{"compound": "orthorhombic Ca5 P4 V1", "space_group": "Pmc2_1", "method": "r²SCAN", "atomic volume [Å^3/atom]": 23.0}
{"compound": "pyroxene SrMnGe2O6", "method": "r2SCAN+U", "shear modulus [GPa]": 49, "Young's modulus [GPa]": 126}